Calculated properties

With r2SCAN+rVV10, we obtain for Mo$_3$Sr$_4$O$_{10}$ (I4/mmm, No. 139) an incompressibility of 172 GPa.